Calculated properties

ZnSiO3 in Pbca; r²SCAN; static ε_r: 8.3